Simulation summary

- structurally distorted (100)-oriented cubic TaN with a bare surface, surface Ta atom (bonded to 5 N, and to O of the adsorbate; 0.3 Å below the adsorbate-free surface's top heavy atom) beside reacted MoOCl4 (split into Cl4Mo (on N and Ta) and O (on Ta)), coverage 0.65 × 10¹⁴ cm⁻²: r2SCAN+rVV10 (remark: the thin slab distorts; the surface is metastable, as it has a lower form; other products may be lower) minimum Ta–N bond length 2.15 angstrom, longest Ta–N bond length 2.48 angstrom, Ta(surface)-O(adsorbate) bond distance 1.79 angstrom